1. wurtzite AlN (P6_3mc), Na_Al defect, net charge -1, electron spin 1/2, roughly Cs local symmetry: r2SCAN on HSE06 geometries total net spin on aluminum atoms -0.01 electrons, total net spin on nitrogen atoms 0.98 electrons, total net spin on sodium atoms 0.03 electrons
2. corundum (Al2O3), F_O–Ca_Al complex, q = +2, S = 1, approximate C1 symmetry: HSE total net spin on aluminum atoms -0.03 electrons, total net spin on calcium atoms 0.03 electrons, total net spin on fluorine atoms 0.00 electrons, total net spin on oxygen atoms 2.00 electrons